At the DFT-HSE06 level, the neutral V(Ag) defect (site 2 of 2) in AuAg₃ in I4/mmm, No. 139 (32-atom cell, Au-rich) (remark: doubtful: it includes the strain energy of another functional's geometry) shows a formation energy of 0.81 eV. According to MS-B86bl, Pt substituting for Cu in AuCu2InSn4 in P-3m1 (1 in 8) has a density of states within about 0.4 eV of the Fermi level of 0.416 states/eV per atom. At the DFT-PBEsol level, AuAgSn₂ in P2₁/m, No. 11 shows a volume of 21.4 Å³ per atom. According to r2SCAN+rVV10, Pt4Ni3Al2 in C2/m has a density of states within about 0.4 eV of the Fermi level of 0.953 states/eV per atom. According to BLYP, MoInO₄ in P2₁/c, No. 14 (remark: doubtful: it includes the strain energy of another functional's geometry) has a formation energy of -1.79 eV per atom. According to DFT (LDA), KTlSe₂ in I4/mcm, No. 140 has a calculated band gap of 0.81 eV. At the DFT-HSE06 level, Cr₃NAs in I4/mcm, No. 140 shows a calculated band gap of 0.00 eV. At the DFT-HSE06 level, the Sn(S) defect (site 7 of 7) in Ag₄CdGe₂S₇ in Cc, No. 9 (1 in 14) shows a substitution energy of 2.21 eV. According to optB86b-vdW, the (001) surface of CuIrS2 in C2/m (12.2 Å film) (remark: doubtful: it includes the strain energy of another functional's geometry) has a surface energy of 0.99 J/m². At the DFT-HSE06 level, the neutral Snᵢ defect in BaPdSn in P2₁3, No. 198 (24-atom cell, from the pure elements) (remark: doubtful: it includes the strain energy of another functional's geometry) shows a formation energy of 1.03 eV. At the DFT-HSE06 level, TiPtCuAl(110) in F4̄3m, No. 216 (10.8 Å film) shows a calculated band gap of 0.00 eV. According to r2SCAN+D3(BJ)-ATM, the S(O) defect (3-fold site) in fergusonite lutetium niobate (1 in 16) has a substitution energy of 4.40 eV. At the v2-sregTM level, the Mo(Mn) defect in V₂CrMn in P4/mmm, No. 123 (1 in 8) shows a density of states within about 0.4 eV of the Fermi level of 0.688 states/eV per atom. At the DFT-r2SCAN level, the Sn(Ge) defect in CdZnGeO₄ in I2₁2₁2₁, No. 24 (1 in 4) shows a lattice constant a of 6.960 Å, a lattice constant b of 7.160 Å, a lattice constant c of 7.547 Å, a mean distance from the doped site to its 4 nearest neighbours of 1.964 Å and a change in volume per atom of 2.030 %. At the r2SCAN+rVV10 level, Ru₃Rh₂CoAl₆ in Immm, No. 71 shows a density of states within about 0.4 eV of the Fermi level of 0.389 states/eV per atom. At the TM level, a (101̄0)-oriented slab of Mg₅Cu (about 9 Å thick ({11-20} on the underlying hexagonal axes), with In for the outermost Mg) shows a work function of 4.05 eV. At the DFT-HSE06 level, Cd6HgS3Te4 in R3m shows a calculated widest gap near the Fermi level of 0.447 eV and a calculated gap between filled and empty levels of 0.447 eV. At the DFT-PBEsol level, La₈Bi₂As₃PTe₂ in C2/m, No. 12 shows a formation energy of -1.47 eV per atom. At the r2SCAN+SOC level, ZrAgAl(110) in Cmcm, No. 63 (9.1 Å film) shows a work function of 3.26 eV. At the PBEsol+DMFT level, Cr3Si-type Nb₃Si shows a largest lasting moment of a d shell in the paramagnet of 0.154 μB and a largest instantaneous moment of a d shell of 1.727 μB. According to DFT (LDA), InGa2Te3 in C2/m (remark: doubtful: it includes the strain energy of another functional's geometry) has a formation energy of -0.28 eV per atom. At the DFT (LDA) level, the neutral Cᵢ defect in RuCoAl₂ in Pmm2, No. 25 (24-atom cell) shows a density of states within about 0.4 eV of the Fermi level of 0.457 states/eV per atom. According to DFT-PBEsol, Ti₇Fe₆ in R3̄m, No. 166 has a density of states within about 0.4 eV of the Fermi level of 1.094 states/eV per atom, a spin polarisation near the Fermi level of -2.37 % and a largest spin moment on one atom of 1.268 μB. According to DFT-r2SCAN, the (11-20) surface of InAlBP3 in P3m1 (3.7 Å film) has a surface energy of 0.39 J/m². At the MACE-MPA-0+D3(BJ) (machine-learned potential) level, BaSrSi in F4̄3m, No. 216 shows a longitudinal speed of sound in a polycrystal of 3.730 km/s, a transverse speed of sound in a polycrystal of 2.092 km/s and an elastic Debye temperature of 208.6 K. According to DFT-HSE06, Pt₅AgZn₆ in Cmmm, No. 65 (remark: doubtful: it includes the strain energy of another functional's geometry) has a formation energy of -0.62 eV per atom. At the PBEsol+SOC level, UHg₂(101̄0) in P6/mmm, No. 191 (17.6 Å film) shows a magnetic moment of 1.03 μB per atom. According to DFT-HSE06, the (010) face of barium manganese fluoride (BaMnF₄) in Cmc2₁, No. 36 (15.1 Å film) (remark: not the ground state) has a magnetic moment of 0.83 μB per atom. At the DFT-r2SCAN level, Co₂PtCu₂ in C2/m, No. 12 (remark: doubtful: the cell's symmetry or starting geometry may have kept it from a lower structure) shows a lattice constant a of 4.440 Å, a lattice constant b of 12.90 Å and a lattice constant c of 2.630 Å. At the r2SCAN+SOC level, MgAgCu in P4/nmm, No. 129 shows a density of states within about 0.2 eV of the Fermi level of 0.297 states/eV per atom. At the DFT-HSE06 level, stannite Cu2CdSnS4 in I-42m shows a calculated gap between filled and empty levels of 1.110 eV. According to DFT-PBEsol, Si substituting for Al in Ca4Zn2Al in R-3m (1 in 4) has a density of states within about 0.4 eV of the Fermi level of 0.682 states/eV per atom.